Computed values

4H-carborundum, Pt(C), 4H polytype, quasi-cubic (k) C site, neutral, 1e20 defects/cm³, averaged over directions by PBEsol (partly with r2SCAN force constants) + T-matrix and Boltzmann transport (remark: the same calculation in r2SCAN missed its lab check; from a small supercell, whose images affect the defect strongly) -> lattice thermal conductivity at 300 K (free paths limited by boundaries to 20 nm) 22.9 W/(m K), lattice thermal conductivity at 300 K (free paths limited by boundaries to 100 nm) 44.5 W/(m K), lattice thermal conductivity at 300 K (free paths limited by boundaries to 1000 nm) 64.0 W/(m K)